Calculations on CdAl2SeTe3 (P1, #1) with HSE06 hybrid DFT yield an electron effective mass of 0.20 m0.

Calculations on BiSb3O6 (Pc, #7) with r²SCAN+D3(BJ) yield an electron effective mass of 0.55 m0.

Calculations on Rb2Pb2S3 (C2/m, #12) with DFT (PBEsol) yield an electron effective mass of 0.79 m0.

Calculations on RbCsGaF5 (Pmmm, #47) with DFT (PBEsol) yield an electron effective mass of 0.56 m0.

Calculations on InGaAl2SbAs3 (Cm) with r2SCAN meta-GGA yield an electron effective mass of 0.07 m0.

Calculations on InSbO3 (Pna21, #33) with r²SCAN+D4 yield an electron effective mass of 0.92 m0.

With DFT (PBEsol), we obtain for HfSnS4 (I-4, #82) an electron effective mass of 0.62 m0.

With HSE06 hybrid DFT, we obtain for MgZnSn2Se3Te (Cm, #8) an electron effective mass of 0.21 m0.

Calculations on magnesium titanium trioxide (Cmc21, #36) with vdW-DF2 (remark: doubtful) yield an electron effective mass of 2.15 m0.

Calculations on Rb2AlGaSiGe (Cm, #8) with HSE06 hybrid DFT (remark: doubtful) yield an electron effective mass of 0.26 m0.

Calculations on ZnHg3S3Te (Pmn21, #31) with HSE06 hybrid DFT yield an electron effective mass of 0.07 m0.

Calculations on K3Cu2AgC6 (C2/m, #12) with r2SCAN meta-GGA yield an electron effective mass of 0.53 m0.

With DFT (PBEsol), we obtain for CsRbThBaS4 (P2/m, #10) an electron effective mass of 0.64 m0.

Calculations on Be2Zn2TeSe3 (C2, #5) with r2SCAN meta-GGA yield an electron effective mass of 0.26 m0.

Calculations on AuAlS2 (P3m1) with DFT-LDA yield an electron effective mass of 0.31 m0.

Calculations on K2AcLaO4 (P2/m, #10) with HSE06 hybrid DFT yield an electron effective mass of 0.45 m0.